Calculated properties

According to SevenNet-l3i5+D3(BJ) (machine-learned potential), HfZr2TiO8 (No. 6) (+3% (001) biaxial strain, out-of-plane dimension fixed) has a strain-induced change in total energy of 26.96 meV/atom and an avg. in-plane stress (+ = tension) of 6.669 GPa.
According to PBE0@PBE, InGaO3 (No. 161) has a calculated minimum direct band gap of 4.054 eV. Measurements on InGaO3 (β-Ga2O3 type, C2/m) find a band gap of 3.3 eV (approximate).
At the DFT (PBE) level, TiHfCN (R3m) (+1.2% uniaxial strain along [1-100]) shows an average transverse strain of -0.241 %.
According to PBE+D3(BJ), ordered W0.5Mo0.5Te2 (No. 11) (under biaxial strain of +0.8% in the (001) plane) has a unit-cell parameter a of 6.351 Å, a lattice parameter b of 3.510 Å, a unit-cell parameter c of 13.31 Å, a density of 8.864 g/cm3, an average nearest-neighbor distance of 2.741 Å and a shortest center-to-vertex distance in the Mo coordination polyhedron of 2.703 Å.